{"formula": "methylated a-SiO2 (SiOCH model) with 2.8 Si-CH3 and 1.4 OH per nm²", "case": "reaction OH* + CF3COOH → O2CCF3* + H2O, 1.45 nm² supercell", "xc": "r2SCAN+rVV10", "remark": "one patch of a glass that a learned potential made; the slab may have a lower form", "q_Bader of the reacting Si atom at the transition state [e]": 3.35, "q_Bader of the reacting H atom at the transition state [e]": 0.63}
{"formula": "amorphous Si3N4 with 4.3 NH2 and 4.3 NH per nm²", "case": "reaction [C5H7O2]* + HfI4 → I* + [C5H7O2]HfI3 at a full inhibitor layer of acetylacetone (enol) (bound by Hacac + NH2* → C5H7O2* + NH3; 3.4 per nm²), less one molecule per cell,, 1.16 nm² cell", "xc": "r2SCAN+rVV10", "remark": "one patch of a glass that a learned potential made; the slab has a lower form", "q_Bader of the reacting Si atom at the transition state [e]": 3.01, "q_Bader of the reacting O atom at the transition state [e]": -1.27, "q_Bader of the reacting Hf atom at the transition state [e]": 2.28, "q_Bader of the reacting I atom at the transition state [e]": -0.55}